Calculated properties

HSE06 on r2SCAN geometries run on a-Ga-Zn-O (cation ratio Ga:Zn = 1:5), Zn atom (bonded to 4 O; 3.43 Å from the defect) at interstitial H (charge +1; as a hydroxyl; nearest metals Zn at 2.4 Å, Ga at 2.5 Å, Zn at 2.6 Å, Ga at 2.6 Å and Zn at 2.8 Å) (remark: such values missed their lab check; a learned potential made the glass) finished: ⁶⁷Zn quadrupole coupling constant (C_Q) = -25.5 MHz